Computed values

1. Nb-Co-Al compound Nb2Co3Al (space group #123): PBEsol (remark: without LO-TO splitting) highest zone-center phonon 353 cm-1
2. InBSb2 (space group R3m): LDA (remark: without LO-TO splitting) highest zone-center phonon 531 cm-1
3. Pd-Pt-Fe compound Pd3Pt2Fe3 (space group #166): PBEsol (remark: not the ground state; without LO-TO splitting) highest zone-center phonon 253 cm-1
4. CdCs2GeO4 (space group #82): PBEsol (remark: without LO-TO splitting) highest zone-center phonon 734 cm-1